Simulation summary

We ran HSE06 hybrid DFT on W on Ga's site in beta-Ga2O3 (C2/m) (on the Ga site with 6 O neighbours at a mean 2.00 Å, net spin 2 μB at charge +1 and 3 μB at charge 0) (remark: from an extrapolated curve; such values missed their lab check) and found that its reorganisation energy λ for q = 0, starting at the q = +1 equilibrium geometry is 0.91 eV and its Huang–Rhys S of the final charge state 0 after a vertical transition at the geometry of charge state +1 is 16. We ran HSE06 (relaxed in HSE06) on nitrogen incorporated in place of oxygen in an amorphous oxide of In, Ga and Zn in the atomic ratio 2:1:1 (at an O site originally bonded to Zn at 1.94 Å, In at 2.12 Å, In at 2.14 Å, In at 2.19 Å) (remark: a learned potential made the glass; not checked against measurements, and a related check on crystals missed; one site in one model) and found that its V_O filling energy per ½N2 (charge 0 vacant, -1 occupied, ε_F at the CBM, negative if energy is released) is 0.25 eV and its V_O filling energy per ½N2 (charge +2 vacant, -1 occupied, ε_F at the CBM, negative if energy is released) is -0.11 eV. When H interstitial in an amorphous In-Zn mixed oxide (In:Zn = 1:3 by moles of metal) is calculated with HSE06 hybrid DFT (remark: a learned potential made the glass; not checked against measurements; the RPA puts such levels lower in energy; some of its traps are shallow in r2SCAN, and may ionise in a larger cell), the transition energy E(+1/-1), standard deviation over sites is 0.21 eV, the σ[ε(+1/-1)] over sites, any downhill hops included for each charge state is 0.21 eV and the standard deviation across defect sites of the +1/-1 thermodynamic transition level (non-hydride configurations excluded at charge -1) is 0.16 eV. When TiBr4 on unpassivated, bare Mo(110) (coverage 0.89 per nm², intact) is calculated with r2SCAN+rVV10 (remark: partly dissociated, with a bond stretched by over 18%; at best metastable, as a reacted form is lower in r2SCAN+rVV10), the net Bader charge of the adsorbate is -1.22 e and the adsorbate-induced work function change is -0.61 eV. We ran r2SCAN on HSE06 geometries on a substitutional Sb impurity at the N site (Sb_N) in beta-Si3N4 (P63/m) (charge -3, spin 1/2, on the N site with 3 Si at a mean 1.74 Å, about C1 symmetry, nucleus: N with 3 Si at 1.75 to 1.82 Å, 2.75 Å from the atom with the most spin) (remark: this charge is never the stable one; in a test radical the isotropic part was over 25% off the all-electron value) and found that its isotropic part of the nitrogen-14 hyperfine tensor is 27.3 MHz and its ¹⁴N anisotropic hyperfine constant b (A∥ = a + 2b) is 4.33 MHz. When Cu_Ta substitutional defect in amorphous TaC (mean over sites) is calculated with PBEsol on r2SCAN geometries (remark: not checked against measurements; a learned potential made the glass; only 1 site gave a value; sites were chosen for an easy hop of the host's atom), the E_m into a neighbouring V_Ta is 1.14 eV. When ClF3* on hexagonal La2O3(0001) hydroxylated to 10.0 OH per nm² (coverage 0.83 per nm², reacted: split into F2Cl (on La) and F (on La), 1 Cl-F bond opened) is calculated with r2SCAN+rVV10 (remark: not checked against measurements; one of several forms of this termination; the surface is metastable, as it has a lower form; other products may be lower), the ΔE_ads, reactive, from the gas phase (exothermic < 0) is -4.95 eV. We ran RPBE//r2SCAN+rVV10 on the reaction ZrCl* + 3 F* → Zr vacancy + ZrF3Cl(g) at a top Zr atom (originally bonded to 6 F) on β-ZrF4(100) (1.54 nm² cell) (remark: not checked against measurements) and found that its ΔE_des of the etch product is 0.50 eV.